Calculated properties

We ran LDA on the (010) surface of Mg-Al compound MgAl2 (Cmmm) (6.3 Å film) and found that its density of states within about 0.2 eV of the Fermi level is 0.639 states/eV per atom.